{"formula": "AgMnInTe3", "sg": "P1", "case": "Se substituting for Te (next to 1 Ag, 1 In and 2 Mn), 1 in 18", "xc": "r²SCAN", "lattice constant a [angstrom]": 4.522, "b lattice parameter [angstrom]": 6.418, "lattice parameter c [angstrom]": 7.826, "average nearest-neighbor distance at the 4-coordinate dopant site [angstrom]": 2.613, "volumetric strain based on volume per atom [%]": -1.185}
{"formula": "Al₂In₆P₅As₃", "sg": "P1", "case": "substitutional Fe impurity at the Al site (Fe(Al)) (next to 2 As and 2 P), 1 in 4", "xc": "r²SCAN", "lattice constant a [angstrom]": 4.148, "b lattice parameter [angstrom]": 7.182, "lattice parameter c [angstrom]": 14.37, "average nearest-neighbor distance at the 4-coordinate dopant site [angstrom]": 2.419, "volumetric strain based on volume per atom [%]": -0.173}
{"formula": "Pb₅S₂Se₂Te", "sg": "Cm", "case": "substitutional In impurity at the Pb site (In(Pb)) (next to 3 S and 3 Se), 1 in 15", "xc": "r²SCAN", "lattice constant a [angstrom]": 7.532, "b lattice parameter [angstrom]": 4.349, "lattice parameter c [angstrom]": 17.87, "average nearest-neighbor distance at the 6-coordinate dopant site [angstrom]": 2.927, "volumetric strain based on volume per atom [%]": -1.073}
{"formula": "ZnAuPdMg", "case": "(110)-oriented film, about 13 Å thick", "xc": "GGA-PBEsol", "lattice constant a [angstrom]": 4.421, "b lattice parameter [angstrom]": 6.252, "mean NN distance [angstrom]": 2.665, "height difference Δz between the highest and lowest atoms [angstrom]": 11.41}
{"formula": "Ti2PtPdIn2", "sg": "P-6m2", "case": "Ga substituting for In (next to 3 Pd, 2 Pt and 6 Ti), 1 in 12", "xc": "r²SCAN", "lattice constant a [angstrom]": 4.621, "lattice parameter c [angstrom]": 5.546, "average nearest-neighbor distance at the 11-coordinate dopant site [angstrom]": 2.801, "volumetric strain based on volume per atom [%]": -0.978}
{"formula": "Al₃Pt₁₂Nb", "sg": "P4/mmm", "case": "substitutional Si impurity at the Al site (Si(Al)) (site 2 of 2), 1 in 6", "xc": "r²SCAN", "lattice constant a [angstrom]": 3.917, "lattice parameter c [angstrom]": 15.66, "average nearest-neighbor distance at the 12-coordinate dopant site [angstrom]": 2.782, "volumetric strain based on volume per atom [%]": 0.325}
{"formula": "AlAg₆", "sg": "C2/m", "case": "substitutional Pt impurity at the Ag site (Pt(Ag)) (next to 11 Ag and 1 Al), 1 in 24", "xc": "r²SCAN", "lattice constant a [angstrom]": 9.089, "b lattice parameter [angstrom]": 4.119, "lattice parameter c [angstrom]": 6.369, "average nearest-neighbor distance at the 12-coordinate dopant site [angstrom]": 2.875, "volumetric strain based on volume per atom [%]": -0.488}
{"formula": "gamma-copper(I) iodide", "sg": "F-43m", "case": "substitutional S impurity at the I site (S(I)), 1 in 16", "xc": "r²SCAN", "lattice constant a [angstrom]": 5.968, "average nearest-neighbor distance at the 4-coordinate dopant site [angstrom]": 2.196, "volumetric strain based on volume per atom [%]": -2.584}
{"formula": "β-mercury tetraborate", "case": "substitutional Ga impurity at the Hg site (Ga(Hg)), 1 in 4", "xc": "r²SCAN", "lattice constant a [angstrom]": 10.69, "b lattice parameter [angstrom]": 4.395, "lattice parameter c [angstrom]": 4.198, "volumetric strain based on volume per atom [%]": 0.296}
{"formula": "InCoRhHf", "sg": "I-4m2", "xc": "r²SCAN", "lattice constant a [angstrom]": 4.502, "lattice parameter c [angstrom]": 6.355}
{"formula": "Bi₂CdCa₂", "sg": "Cmc2₁", "xc": "GGA-PBEsol", "lattice constant a [angstrom]": 4.732, "b lattice parameter [angstrom]": 17.53, "lattice parameter c [angstrom]": 7.236, "density [g/cc]": 6.754, "mean NN distance [angstrom]": 3.034, "minimum interatomic distance [angstrom]": 2.903}
{"formula": "Co₄RuNb", "sg": "F-43m", "case": "substitutional Ta impurity at the Nb site (Ta(Nb)), 1 in 4", "xc": "GGA-PBEsol", "lattice constant a [angstrom]": 6.589, "average nearest-neighbor distance at the 16-coordinate dopant site [angstrom]": 2.761, "volumetric strain based on volume per atom [%]": -0.116}